formula & theory & remark & result \\
\hline
Mo_2 cluster on uncovered β-Mo$_2$N(001) & DFT-PBEsol & the same calculation in r2SCAN+rVV10 missed its lab check; reactions weren't searched for, so a lower one may exist & ΔE (surface-bond-breaking vs lowest-energy intact configuration) -0.77 eV \\
CHC(C)OH adsorbate on Ir(211) & RPBE//rev-vdW-DF2 & the same calculation in rev-vdW-DF2 missed its lab check & E$_f$ [CH$_4$(g)/H$_2$O(g)/H$_2$(g) reference] 3.75 eV \\